First-principles data

| Compound | Symmetry | Theory | Result |
|---|---|---|---|
| Cd<sub>3</sub>V<sub>4</sub>(PO<sub>4</sub>)<sub>6</sub> | P-1, No. 2 | r²SCAN+U | volume 12.2 Å³/atom |
| Ba2BiGeS5 | Cmc21 | r²SCAN+rVV10 | states at the Fermi level 0.039 per eV per atom |